Computed values

formula & space group & functional & result \\
\hline
rubidium lanthanum plutonium telluride Rb3La2PuTe6 & No. 12 & r2SCAN+rVV10 & hole eff. mass (5° from a) 1.9 m_e; hole effective mass along b 6.0 m_e; valence-band hole effective mass at an angle of 5° to the reciprocal axis c* 20 m_e \\
KFePuS3 & P21/m & r2SCAN+rVV10 & average net Bader charge per K atom 0.83 e; average net Bader charge per Fe atom 0.90 e; average net Bader charge per Pu atom 1.82 e; average net Bader charge per S atom -1.18 e \\